Calculated properties

compound & symmetry & theory & result \\
\hline
Rb2CdPu3O12 & P1 & DFT-r2SCAN & distance between the nearest plutonium and oxygen atoms 1.83 angstrom; distance between the nearest cadmium and oxygen atoms 2.24 angstrom; distance between the nearest rubidium and oxygen atoms 2.97 angstrom \\
Nb14RuIr & Cmmm & DFT-r2SCAN & distance between the nearest niobium and ruthenium atoms 2.74 angstrom; distance between the nearest niobium and iridium atoms 2.76 angstrom; shortest Nb–Nb distance 2.78 angstrom \\
NaMnVS3 & P-1 & DFT-r2SCAN & distance between the nearest manganese and sulfur atoms 2.26 angstrom; distance between the nearest vanadium and sulfur atoms 2.47 angstrom; distance between the nearest sodium and sulfur atoms 2.92 angstrom \\
Mg6Ir2Pt & P-3m1 & DFT-r2SCAN & distance between the nearest magnesium and platinum atoms 2.54 angstrom; distance between the nearest magnesium and iridium atoms 2.64 angstrom \\